Computed values

metathesis reaction MoO2I2 + Si2H6 → MoH(O)2I + SiH3SiH2I in the gas phase
functional: ωB97M-V//ωB97X-D3(BJ)
remark: not checked against measurements
enthalpy barrier at 298 K with respect to the free reactants on the singlet potential energy surface: 109.2 kJ mol⁻¹

a-InGaO (In:Ga = 1:1), O atom (neighbours Ga at 1.82 Å (which has 4 O), In at 2.03 Å (6 O), In at 2.16 Å (6 O)), defect-free, quenched sample 4
functional: LAK ΔSCF on r2SCAN geometries
remark: not checked against measurements; a learned potential made the glass
O 1s core-level binding energy shift relative to the O average in the defect-free film: -0.07 eV

gas-phase dissociative electron attachment e⁻ + Al(OEt) → Al⁻ + OEt
functional: B2GP-PLYP-D3(BJ)//ωB97X-D3(BJ)
remark: not checked against measurements; a structure keeps a stray imaginary mode
thermochemical reaction threshold ΔE(0 K): 4.73 eV

zincblende Si0.5Ge0.5, substitutional platinum impurity at the silicon site, an ordered alloy, net spin 1 μB at charge +1 and 2 μB at charge 0
functional: r²SCAN
remark: the same atoms are lower as another defect; the spin is unsure; other motions may carry the capture; the carrier changes its orbital on the way; such barriers missed their lab check, and real ones can be far lower
non-radiative electron-capture barrier by Marcus theory, starting from charge state +1: 1.24 eV
ΔEb for h⁺ capture (Marcus), initial charge state 0: 0.18 eV

amorphous Si3N4 surface with 4.3 NH2 nm⁻² and 4.3 NH nm⁻², reaction N-H* + Si2Cl6 → N-SiCl3* + SiHCl3, 1.16 nm² cell
functional: r2SCAN+rVV10
remark: this method missed its lab check on barriers; a higher saddle may lie on the way; includes a surface proton's move; its edge-sharing tetrahedra may be unusually reactive; one patch of a glass that a learned potential made; the slab has a lower form
activation barrier relative to the adsorbed state: 0.90 eV

the reaction Mo((CH3)3CN)2(N(CH3)2)2* → Mo(CH3C(CH2)(CH3)N)((CH3)3CN)(N(CH3)2)2* + H* on Mo(110) precovered with 3.4 C2H5 per nm², 1.75 nm² cell
functional: harmonic transition-state theory on RPBE//rev-vdW-DF2
remark: the layer rearranges into a higher form than its reference, and a lower one may exist; may be too fast, as any rise to the separated fragments isn't counted; the reactant is unbound in this method, so this means little
lg(k_fwd/s⁻¹) at 200 °C: 3.9
lg(k_fwd/s⁻¹) at 300 °C: 5.4
lg(k_fwd/s⁻¹) at 400 °C: 6.5

LuPdIn (P-62m), r2SCAN structure
functional: r2SCAN + SOC + Boltzmann transport with a constant relaxation time
remark: the same calculation in r2SCAN missed its lab check on Hall coefficients for a constant mean free path; the mean Hall coefficient's sign depends on the scattering that is assumed; so anisotropic that a polycrystal's value can lie far from the mean
ordinary RH at 295 K (H ∥ a, low-field limit, negative if electron-like): 1.50 ×10⁻¹⁰ m³/C
ordinary Hall resistivity per unit field ρH/B at 295 K for weak B along c (negative for electron-like conduction): 6.89 ×10⁻¹⁰ m³/C
low-field ordinary Hall constant at 295 K, averaged over field directions (positive if hole-like): 3.30 ×10⁻¹⁰ m³/C

bare RuAl(110), surface Ru atom (bonded to H, 6 Al and 4 Ru; level with the adsorbate-free surface's top heavy atom) beside intact adsorbed SiMe3(NMe2), coverage 1.00 per nm²
functional: r2SCAN+rVV10
r(Ru-H): 2.07 Å
smallest bonded Ru–Al distance: 2.58 Å
distance from Ru to its farthest bonded Al neighbor: 2.59 Å
shortest Ru–Ru bond length: 2.98 Å
length of the longest ruthenium–ruthenium bond: 3.03 Å

a-InZnO (In:Zn = 1:2), O atom (bonded to 2 In and 2 Zn; 3.27 Å from the defect) at an O vacancy (charge 0; the missing O was bonded to 2 In and 2 Zn; nearest metals In at 1.5 Å, Zn at 1.9 Å, In at 2.6 Å, Zn at 3.0 Å and Zn at 3.0 Å)
functional: r²SCAN
remark: not checked against measurements; a learned potential made the glass; with the core hole its sign may differ
O 1s binding energy shift in the initial-state approximation, relative to the O mean in the pristine film: -0.08 eV
initial-state ΔBE(O 1s) vs. the same atom without the defect: 0.07 eV

H_fcc/Ru(0001) at θ_H = 1, surface Ru atom (bonded to 2 H and 9 Ru; level with the adsorbate-free surface's top heavy atom; one of 2 alike) beside reacted NH2 (turned into NH3 (with H from the slab, on Ru)), coverage 0.99 per nm²
functional: RPBE ΔSCF on r2SCAN+rVV10 geometries
remark: other products may be lower
EB(Ru 3d5/2) (EF = 0, calibrated to one experimental line): 279.73 eV
EB(Ru 3d5/2) − EB(substrate Ru 3d5/2): -0.27 eV

RhSi (Pnma), randomly placed interstitial O atoms, 3.0 per 100 lattice sites
functional: LDA on PBEsol geometries
remark: many defects may have changed form on relaxing
density of states at the Fermi level: 0.33 states/(eV atom)

bare TiN(100), reaction BuNH2 → C4H10N* + H* (by C-H scission, on the surface's metal atoms; BuNH2 = butylamine), 1.16 nm² cell
functional: rev-vdW-DF2//r2SCAN+rVV10
remark: r2SCAN+rVV10 missed its lab check on barriers
activation barrier relative to the adsorbed state: 1.77 eV
apparent barrier (transition state vs. separated reactants): 0.59 eV

solid Co(tBu-amd)2, molecular crystal, space group Aea2, 2 formula units per primitive cell
functional: r2SCAN+rVV10//rev-vdW-DF2
remark: the same calculation in rev-vdW-DF2 missed its lab check on differences between like compounds
electronic sublimation energy (no vibrational corrections): 135.4 kJ mol⁻¹
ΔH_subl at T = 298 K: 129.5 kJ mol⁻¹

O-vacancy defect in a-In-Ga-Zn-O of metal composition In:Ga:Zn = 1:1:4 (atomic), Fermi level at the conduction band minimum, against ½O2
functional: HISS
remark: a learned potential made the glass; not checked against measurements
σ(E_f,min + Em,LR) over samples, q = +2: 0.23 eV

Si dangling bond (backed by two Ge and one Si) with added H near the interface of HfO2/SiO2 on Si0.75Ge0.25(001) strained to Si, 0.6 Å into the Si0.75Ge0.25 from interface 4, the lower (001) face of Si0.75Ge0.25 against SiO2
functional: HSE06
remark: one site in one model; a lower structure may be missing; this method missed its lab check
passivation reaction energy relative to H2 molecules, with the Fermi level at Si0.75Ge0.25 midgap (negative if exothermic): -1.05 eV

a-GaZnO (Ga:Zn = 1:5), O atom (bonded to 1 Ga and 2 Zn; 3.28 Å from the defect) at an O vacancy holding one H (charge -1; as H on metal; the missing O was bonded to 1 Ga and 3 Zn; nearest metals Zn at 1.4 Å, Zn at 1.9 Å, Zn at 2.0 Å, Ga at 2.3 Å and Zn at 3.3 Å)
functional: LAK on r2SCAN geometries
remark: such values missed their lab check; a learned potential made the glass; it may ionize in a larger cell; metals trap two of the electrons, and in HSE06 such forms are almost never as stable as charge +1
C_Q(¹⁷O): 5.02 MHz

gaseous CuH(hfac)⁺, rearranged, cation of: (hexafluoroacetylacetonato)hydridocopper
functional: ωB97M-V//ωB97X-D3(BJ)
ground-state multiplicity: 1

gas-phase reaction GaCl2(OH) → GaCl(OH) + Cl
functional: ωB97M(2)//PBE0-D3(BJ)
remark: not checked against measurements
ΔH_diss(298 K) of the bond: 409.7 kJ mol⁻¹

clean W(110) surface, one impact of a neutral 35 eV Ar atom, incident along the normal, on a line that passes 0.87 Å from W at the top and 0.84 Å from W 2.1 Å below the top, slab at 0 K, depths below the host's highest atom, negative above it
functional: r2SCAN molecular dynamics
remark: one trajectory, not a mean
E_kin of the slab at 128.1 fs: 4.12 eV
E_kin of the slab at 338.1 fs: 3.55 eV

unimolecular decomposition of ICN(g) to CI(g) and N(g), parent molecule: cyanogen iodide
functional: ωB97M-V//ωB97X-D3(BJ)
remark: not checked against measurements
0 K bond dissociation energy: 8.39 eV

SiO2/Si(001) (model 3), O dangling bond (backed by one Si) with F in place of the O (charge 0; 5.4 Å into the amorphous SiO2 from the interface; nearest its centre are F at 0.0 Å, Si at 1.6 Å and O at 2.5 Å) in a stack
functional: PBEsol on HSE06 geometries
remark: atoms' shifts narrowly missed their lab check; one small model of the interface
initial-state Si 2p binding energy shift due to the defect, for a single atom 3.3 Å from the defect centre: 0.04 eV
initial-state Si 2p binding energy shift due to the defect, for a single atom 3.5 Å from the defect centre: -0.22 eV
initial-state O 1s binding energy shift due to the defect, for a single atom 3.6 Å from the defect centre: 0.03 eV
defect-induced initial-state Si 2p binding-energy shift for one atom 3.6 Å from the defect center (lower-valued of 2 site types at that distance): -0.22 eV
defect-induced ΔEB(Si 2p) (initial state, one atom 3.6 Å from the defect center, higher of 2 distinct values there): 0.11 eV
initial-state Si 2p binding energy shift due to the defect, for a single atom 3.8 Å from the defect centre: 0.13 eV

NiAl (Pm-3m), Cl trapped at a vacancy of Ni, Cl next to 8 Al and 6 Ni, including the vacancy's formation, Cl taken from HCl with release of H2, removed Ni referred to the pure element
functional: PBEsol on rescaled r2SCAN geometries
remark: not checked against measurements
energy of solution ΔE_sol (ZPE not included): 4.16 eV
heat of solution with the ZPE correction calculated in r2SCAN: 4.13 eV

a-InGaZnO4 model prepared by cooling at 3 K/ps, O atom (bonded to 2 In and 1 Ga; 3.87 Å from the defect) at interstitial H (charge -1; as a hydroxyl; nearest metals Zn at 2.3 Å, Zn at 2.5 Å, In at 2.6 Å, In at 2.6 Å and Ga at 3.0 Å)
functional: r²SCAN
remark: not checked against measurements; a learned potential made the glass; it may ionize in a larger cell; metals trap two of the electrons, and in HSE06 such forms are almost never as stable as charge +1; without the cell's charged background, about 0.2 eV higher per unit of positive charge; with the core hole its sign may differ
O 1s binding energy shift in the initial-state approximation, relative to the O mean in the pristine film: -0.06 eV
initial-state ΔBE(O 1s) vs. the same atom without the defect: 0.10 eV

AlAs (F-43m), 30° Shockley partial, Burgers vector 1/6⟨112⟩, line along ⟨110⟩, glide plane (111), core structure: glide set, with its core atoms paired along the line, dipole array with cores 19 Å apart
functional: dielectric-dependent r2SCAN hybrid on r2SCAN geometries
remark: not checked against measurements
total energy per unit length of dislocation line, E_core + Eel + ESF, Al/As core average: 0.433 eV/Å